First-principles data

L21 NbRu2Al, Ga substitutional on Ru (Ga_Ru), sublattice concentration 1/16
functional: r2SCAN
mean density of states in a window of roughly ±0.4 eV centred on E_F: 0.385 states/eV per atom

Na2AgPbCl6 [R3], neutral vacancy on the Cl sublattice (V_Cl) (site 1 of 2), 30-atom simulation cell, with respect to the elemental phases
functional: r2SCAN+rVV10
energy of formation: 1.20 eV